{"compound": "tetragonal RbSrBi₂O₆", "space_group": "P4/mmm, No. 123", "method": "r²SCAN, from the optical spectrum", "plasma energy of the free electrons [eV]": 3.54}
{"compound": "tetragonal SrAu₂Ga₂", "space_group": "P4/nmm, No. 129", "method": "r²SCAN, from the optical spectrum", "plasma energy of the free electrons [eV]": 5.23}
{"compound": "Pd3Se8", "space_group": "R-3", "method": "r²SCAN, from the optical spectrum", "plasma energy of the free electrons [eV]": 2.87}
{"compound": "BaPb", "space_group": "Cmcm", "method": "r²SCAN+rVV10, from the optical spectrum", "plasma energy of the free electrons [eV]": 2.13}
{"compound": "tetragonal BeTeCl₂", "space_group": "I-4m2, No. 119", "system": "wavelength: 2480, thickness: 10", "method": "r²SCAN+rVV10, from the optical spectrum", "plasma energy of the free electrons [eV]": 5.23}
{"compound": "cubic ordered Ba₀.₅Sr₀.₅", "space_group": "Pm-3m, No. 221", "method": "r²SCAN, from the optical spectrum", "plasma energy of the free electrons [eV]": 2.33}
{"compound": "tetragonal Ba₂Zn", "space_group": "I4/mmm, No. 139", "method": "r²SCAN+rVV10, from the optical spectrum", "plasma energy of the free electrons [eV]": 3.59}
{"compound": "AgMoO3", "space_group": "Pm-3m", "system": "wavelength: 633, thickness: 200", "method": "PBEsol, from the optical spectrum", "plasma energy of the free electrons [eV]": 4.92}
{"compound": "tetragonal Ti₂Nb₃", "space_group": "I4/mmm, No. 139", "method": "r²SCAN, from the optical spectrum", "plasma energy of the free electrons [eV]": 5.99}
{"compound": "hexagonal Li₂RhCu", "space_group": "P-6m2, No. 187", "system": "wavelength: 633, thickness: 10", "method": "r²SCAN, from the optical spectrum", "plasma energy of the free electrons [eV]": 6.85}
{"compound": "Hg2Ta2SeS3", "space_group": "Pc", "system": "wavelength: 1016, thickness: 10", "method": "r²SCAN+rVV10, from the optical spectrum", "plasma energy of the free electrons [eV]": 3.18}
{"compound": "Ca2Tl", "space_group": "P63/mmc", "system": "wavelength: 300, thickness: 10", "method": "r²SCAN, from the optical spectrum", "plasma energy of the free electrons [eV]": 3.05}
{"compound": "rhombohedral Sr₂Mg₁₁Cd₆", "space_group": "R-3m, No. 166", "method": "r²SCAN, from the optical spectrum", "plasma energy of the free electrons [eV]": 4.11}
{"compound": "1T-rhodium ditelluride", "method": "r²SCAN+rVV10, from the optical spectrum", "plasma energy of the free electrons [eV]": 5.32}
{"compound": "tetragonal BaRhSn₂Sb", "space_group": "I4mm, No. 107", "system": "wavelength: 633, thickness: 10", "method": "PBEsol, from the optical spectrum", "plasma energy of the free electrons [eV]": 3.32}
{"compound": "CrB-type scandium monosilicide", "space_group": "Cmcm, No. 63", "method": "r²SCAN, from the optical spectrum", "plasma energy of the free electrons [eV]": 4.00}
{"compound": "InTa2Se4", "space_group": "Imm2", "method": "r²SCAN+rVV10, from the optical spectrum", "plasma energy of the free electrons [eV]": 2.17}
{"compound": "KTl4", "space_group": "I4/mmm", "method": "r²SCAN, from the optical spectrum", "plasma energy of the free electrons [eV]": 3.75}
{"compound": "tetragonal SrPd₂Al₂", "space_group": "I4/mmm, No. 139", "system": "wavelength: 633, thickness: 10", "method": "PBEsol, from the optical spectrum", "plasma energy of the free electrons [eV]": 5.75}
{"compound": "cubic SrHg₂Cd", "space_group": "Fm-3m, No. 225", "system": "wavelength: 633, thickness: 10", "method": "PBEsol, from the optical spectrum", "plasma energy of the free electrons [eV]": 6.25}
{"compound": "rhombohedral Sc₂Mg₅Sn₂C", "space_group": "R-3m, No. 166", "system": "wavelength: 532, thickness: 10", "method": "PBEsol, from the optical spectrum", "plasma energy of the free electrons [eV]": 5.41}
{"compound": "Cd3Si8C8", "space_group": "P-3m1", "method": "r²SCAN, from the optical spectrum", "plasma energy of the free electrons [eV]": 3.01}
{"compound": "orthorhombic ThAl₃C", "space_group": "Cmcm, No. 63", "method": "r²SCAN, from the optical spectrum", "plasma energy of the free electrons [eV]": 4.84}
{"compound": "tetragonal SrAl₇P", "space_group": "I4mm, No. 107", "method": "r²SCAN, from the optical spectrum", "plasma energy of the free electrons [eV]": 5.28}
{"compound": "rhombohedral LiReO₃", "space_group": "R3c, No. 161", "method": "r²SCAN, from the optical spectrum", "plasma energy of the free electrons [eV]": 2.13}
{"compound": "Pd2TiIn", "space_group": "Fm-3m", "method": "r²SCAN, from the optical spectrum", "plasma energy of the free electrons [eV]": 3.90}
{"compound": "rhombohedral Y₂TiAl₃", "space_group": "R-3m, No. 166", "system": "wavelength: 555, thickness: 10", "method": "PBEsol, from the optical spectrum", "plasma energy of the free electrons [eV]": 2.52}
{"compound": "trigonal Zr₂CCl₂", "space_group": "P-3m1, No. 164", "method": "r²SCAN+rVV10, from the optical spectrum", "plasma energy of the free electrons [eV]": 2.82}
{"compound": "LiMgGe", "space_group": "F-43m", "system": "wavelength: 300, thickness: 10", "method": "PBEsol, from the optical spectrum", "plasma energy of the free electrons [eV]": 5.29}
{"compound": "orthorhombic W₃SiP₂", "space_group": "Amm2, No. 38", "system": "wavelength: 633, thickness: 10", "method": "r²SCAN, from the optical spectrum", "plasma energy of the free electrons [eV]": 5.30}
{"compound": "orthorhombic CaIn₂Te₃", "space_group": "Immm, No. 71", "method": "r²SCAN+rVV10, from the optical spectrum", "plasma energy of the free electrons [eV]": 3.99}
{"compound": "orthorhombic MgNiB", "space_group": "Pnma, No. 62", "method": "r²SCAN, from the optical spectrum", "plasma energy of the free electrons [eV]": 3.76}